Computed values

Formula & Symmetry & System & Functional & Remark & Result \\
\hline
gas-phase reaction PtCl2(CO)2 + H2O2 → Pt(OOH)Cl(CO)2 + HCl & - & - & transition-state theory with Eckart tunneling on PW6B95-D3(BJ)//ωB97X-D3(BJ) & the same calculation in ωB97M-V missed its lab check on rates & log10 k at 100 °C (high-pressure limit, k in cm³ molecule⁻¹ s⁻¹) -24.9; log10 k at 200 °C (high-pressure limit, k in cm³ molecule⁻¹ s⁻¹) -22.8; log10 k at 300 °C (high-pressure limit, k in cm³ molecule⁻¹ s⁻¹) -21.3; log10 k at 400 °C (high-pressure limit, k in cm³ molecule⁻¹ s⁻¹) -20.3 \\
amorphous In-Zn oxide (In:Zn = 2:1) & - & In atom (bonded to 5 O; to 6 O without the defect; 2.36 Å from the defect) at an O vacancy (charge 0; the missing O was bonded to 3 In; nearest metals In at 1.6 Å, In at 2.0 Å, In at 2.4 Å, Zn at 3.1 Å and In at 3.5 Å) & HSE06 on r2SCAN geometries & such values missed their lab check, which had only other elements; a learned potential made the glass & C_Q (e²qQ/h) of ¹¹⁵In -242 MHz \\
one N atom on free-standing graphene with a six-atom hole (one ring) whose 6 rim atoms each carry one H & - & - & transition-state theory on HSE06-D3(BJ) on r2SCAN+rVV10 geometries & not checked against measurements; bonds of the sheet break open; rough, by a factor of ten or more; no tunnelling & log₁₀ of the rate in s⁻¹ of crossing the membrane's permeation barrier from the landing site (T = 25 °C) -3.2; log₁₀ of the rate in s⁻¹ of crossing the membrane's permeation barrier from the landing site (T = 400 °C) 5.8 \\
single Mn atom adsorbed on Rh(111) & - & - & RPBE & the same calculation in r2SCAN+rVV10 missed its lab check on metal adatoms & adsorption energy referenced to the isolated gas-phase atom (negative if bound) -3.054 eV \\
4H-SiC & P63mc & B on Si's site next to S on C's site, 4H polytype, charge 0, spin 1/2, on the hexagonal site of C and the hexagonal site of Si, about Cs symmetry, nucleus: Si with 3 C at 1.83 to 1.84 Å and 1 S at 2.23 Å, with the most spin & r2SCAN on HSE06 geometries & the cell is far too small for this state; sensitive to the k-mesh; the isotropic part lacks core polarization & ²⁹Si isotropic hyperfine coupling constant -31.8 MHz; silicon-29 dipolar hyperfine coupling constant (A∥ − A_iso)/2 -16.2 MHz \\
a-InGaZnO (In:Ga:Zn = 5:1:3) & - & O atom (bonded to 3 In and 1 Zn; 3.12 Å from the defect) at an O vacancy holding one H (charge +1; as H on metal; the missing O was bonded to 2 In and 2 Zn; nearest metals Zn at 1.8 Å, In at 2.2 Å, In at 2.2 Å, Zn at 2.9 Å and Zn at 3.5 Å) & HSE06 on r2SCAN geometries & such values missed their lab check; a learned potential made the glass & ¹⁷O C_Q -1.77 MHz \\
InP & F-43m & recoiling P atom, bonded to 4 In, 144-atom cell at 0 K, kicked along [0.17 -1 0.01], 48° from pointing at a bonded neighbour, on a line that passes 1.7 Å from the In atom 4.6 Å ahead, one trajectory after a recoil of 15.7 eV & r²SCAN & not checked against measurements & maximum potential energy along the trajectory relative to the perfect crystal 12.63 eV \\
Al2SiO5 in non-crystalline form & - & reaction Si-O + HCl → Si-Cl + H-O of one molecule with one Si-O bond, single representative site, bond length 1.59 Å, bond angle 143° at the leaving O, nearest neighbors 4 O for the attacked Si and 1 Si and 1 Al for the leaving O & PBE0-D3(BJ) on r2SCAN+rVV10 geometries & the same calculation in r2SCAN+rVV10 missed its lab check on reaction energies; a learned potential made the glass; the search is unsure in glasses with a metal; the molecule splits at another bond first & product-state energy with the free molecule plus empty glass as the zero of energy (negative = more stable) 1.33 eV \\
a-InGaZnO (In:Ga:Zn = 2:1:2) & - & Zn atom (bonded to 4 O; to 5 O without the defect; 3.11 Å from the defect) at interstitial H (charge -1; as a hydroxyl; nearest metals Ga at 2.3 Å, Zn at 2.4 Å, In at 2.9 Å, Zn at 3.1 Å and In at 3.3 Å) & LAK on r2SCAN geometries & such values missed their lab check; a learned potential made the glass; the structure isn't a minimum in HSE06; metals trap two of the electrons, and in HSE06 such forms are almost never as stable as charge +1; includes a lasting rearrangement of the glass & QCC C_Q for Zn-67 21.5 MHz \\
V_O filled by one H in amorphous In-Al-O, In:Al = 2:1 & - & - & DD-PBE0 & a learned potential made the glass; not checked against measurements; in r2SCAN it would probably ionise first at some sites & σ(E_a,min) over sites for a single metal-to-metal H hop, q = +1 0.39 eV \\
clean (0001)-oriented α-Al2O3 surface & - & surface Al atom (bonded to 3 O, and to Cl of the adsorbate; 0.4 Å above the adsorbate-free surface's top heavy atom) beside the adsorbed product of the step BCl3 → BCl2* + Cl*, adsorbate coverage of 0.73 per nm² & PBEsol ΔSCF on r2SCAN+rVV10 geometries & its lab check passed, but had no case like this; the product may have lower forms & aluminum 2p3/2 core-electron binding energy shift (ΔCEBE) from the same level in the substrate 1.33 eV \\
HBr-modified monoclinic HfO2(-111) (10.7 HBr/nm², starting from the bare surface) & - & recoil ejection of H3O from the surface, 6.125 eV recoil of H3O as a whole along the outward surface normal, no covalent bonds to the surface, O 1.57 Å below the highest atom, 1.31 nm² cell, 0 K, single trajectory & r2SCAN molecular dynamics & - & potential energy change ΔV at 50.57 fs along the trajectory 2.27 eV; potential energy change ΔV at 58.52 fs along the trajectory 2.72 eV; potential energy change ΔV at 68.17 fs along the trajectory 3.12 eV; potential energy change ΔV at 76.78 fs along the trajectory 3.34 eV \\
bare MgO(100) & - & one impact of a neutral 5 eV H atom, incident along the normal, on a line that passes 1.09 Å from O at the top and 1.11 Å from Mg at the top, slab at 0 K & r2SCAN+rVV10 on r2SCAN geometries & not checked against measurements; one trajectory, not a mean & post-impact energy change, relaxed slab holding the H plus departed species at rest, referenced to the pristine slab plus free projectile 0.42 eV \\
monoclinic ZrO2 & P21/c & Ge on Zr's site next to interstitial F, charge 0, spin 1/2, about C1 symmetry, nucleus: Zr with 7 O at 2.08 to 2.36 Å and 1 F at 2.15 Å, 2.21 Å from the atom with the most spin & PBEsol on HSE06 geometries & a lower, rearranged state exists & Voronoi atomic spin population ρ -0.010 electrons \\
reaction Ru(cymene)(chd)* → Ru(chd)* + cymene* on Ru(0001) precovered with 3.8 NH per nm² & - & 1.59 nm² cell, chd: 1,3-cyclohexadiene, cymene: p-cymene & harmonic transition-state theory on optB88-vdW//rev-vdW-DF2 & the same calculation in rev-vdW-DF2 missed its lab check on clean surfaces' barriers; DFT didn't follow the whole path; the saddle is mainly another motion than the bond's breaking; may be too fast, as any rise to the separated fragments isn't counted & log10 of the forward rate constant in s⁻¹ at 200 °C 0.6; log10 of the forward rate constant in s⁻¹ at 300 °C 2.7; log10 of the forward rate constant in s⁻¹ at 400 °C 4.1 \\
Ir(111), with a quarter layer of O in fcc hollows (2×2) & - & Cl atom (in Cl4Ta; bonded to Ta, and to Ir of the surface; Cl-Ta 2.56 Å, Cl-surface Ir 2.40 Å; one of 2 alike) of reacted TaCl5 (split into Cl4Ta (on Ir and O) and Cl (on Ir)), coverage 0.98 per nm² & r2SCAN ΔSCF on r2SCAN+rVV10 geometries & not checked against measurements; other products may be lower & ΔE_B(Cl 2p3/2) + Φ(adsorbate-free surface), relative to the average over 5 Cl bonded to Ta in gaseous TaCl5 -2.24 eV; initial-state part of the Cl 2p3/2 shift (relative to Cl bonded to Ta in gaseous TaCl5, a mean over 5 such atoms, after adding the adsorbate-free surface's work function) 0.23 eV; final-state (screening) part of the Cl 2p3/2 shift (relative to Cl bonded to Ta in gaseous TaCl5, a mean over 5 such atoms, after adding the adsorbate-free surface's work function) -2.47 eV \\
Pb-substituted perovskite CaTiO3 (1 Pb on Ca sites per 8 formula units) & - & at zero stress, Pm phase, pseudocubic a ≤ b ≤ c, monodomain, 0 K, strain held fixed & DFT-LDA & the same calculation in r2SCAN+rVV10 missed its lab check; the perovskite cell's tilts and polarity may come from its cation order; the cell is polar, so this may be a frozen ferroelectric's response; r2SCAN+rVV10 overestimates undoped CaTiO3's permittivity & effective k value along a over ±1 MV/cm 156; electric-field-induced polarisation in the a direction at 1 MV/cm 13.72 μC/cm²; dielectric energy density under a field of 1 MV/cm applied along a 5.99 J/cm³ \\
Ge & - & substitutional Nb impurity (Nb_Ge), net charge +1, off-centre Nb in the optimised geometry, akin to an interstitial with an adjacent vacancy & HSE & rough, as its electronic state depends on the k-points; the force constants are rough & minimum principal value of the onsite force-constant tensor Φ_ii of the niobium atom 11.9 eV/Å²; on-site force constant of Nb along the intermediate principal axis 14.2 eV/Å²; maximum principal value of the onsite force-constant tensor Φ_ii of the niobium atom 16.2 eV/Å² \\
a-InGaZnO (In:Ga:Zn = 5:1:6) & - & O atom (bonded to 2 In, 1 Ga and 1 Zn; 3.07 Å from the defect) at an O vacancy (charge 0; the missing O was bonded to 3 In; nearest metals In at 1.5 Å, In at 2.2 Å, In at 2.6 Å, In at 3.5 Å and Zn at 3.5 Å) & LAK on r2SCAN geometries & such values missed their lab check; a learned potential made the glass; includes a lasting rearrangement of the glass & ¹⁷O C_Q 3.85 MHz \\
trigonal V2N & P-31m, #162 & In diffusion by exchange with a vacancy, on the V sublattice, in a pair with one V vacancy & r²SCAN & - & q_Bader(In) at the transition state 0.38 e; transition-state indium magnetic moment 0 μ_B; saddle-point relaxation volume 7.7 Å3; shortest In-N interatomic distance at the saddle point 2.21 Å; shortest In-V interatomic distance at the saddle point 2.73 Å \\
gaseous YCl2I & - & name: dichloroiodoyttrium & G0W0@ωB97X-D3(BJ)//ωB97X-D3(BJ) & not checked against measurements & ionization energy of occupied level 1, counted from the highest, degenerate levels grouped 10.2 eV; ionization energy of occupied level 2, counted from the highest, degenerate levels grouped 10.9 eV; ionization energy of occupied level 3, counted from the highest, degenerate levels grouped 11.9 eV; ionization energy of occupied level 4, counted from the highest, degenerate levels grouped 12.2 eV; ionization energy of occupied level 5, counted from the highest, degenerate levels grouped 12.5 eV; ionization energy of occupied level 6, counted from the highest, degenerate levels grouped 12.9 eV \\
fluorinated In2O3(111) surface of the bixbyite phase at a F coverage of 3.4 nm⁻² & - & ligand transfer F* + SiHCl(CH3)2 → H* + SiFCl(CH3)2, which hands H to a top In atom (originally bonded to 3 O and 3 F), 1.78 nm² surface cell & r2SCAN+rVV10 & the reagent may bind far more strongly at the surface's O & ZPE correction to the activation energy from the adsorbed state -0.03 eV; zero-point energy change upon adsorption prior to reaction 0.03 eV \\
rutile-type TiO2 with 2 Sc and 1 Mo substituted on the Ti sublattice per 16-formula-unit cell & - & lowest-energy supercell configuration found, free of stress, orthorhombic Fmm2 & r2SCAN+rVV10 & not checked against measurements; the rutile cell can't hold a distortion that may lower it; functionals give different space groups & average length of the bonds to titanium 1.955 Å; shortest Ti bond length 1.829 Å; effective coordination number of Ti 5.8; largest titanium shift from the ideal position 0.14 Å; average length of the bonds to scandium 2.058 Å; shortest Sc bond length 2.032 Å \\
2H-MoS2 & - & Se-C pair (Se_S–C_S), 2H polytype, at the measured lattice, charge 0, C3v symmetry, local vibrational mode: the 3rd highest of 3, mostly of atoms other than the defect's C, 2-fold degenerate, in a phonon gap & GGA-PBEsol & its lab check passed, but had no case like this & harmonic wavenumber 243 cm⁻¹ \\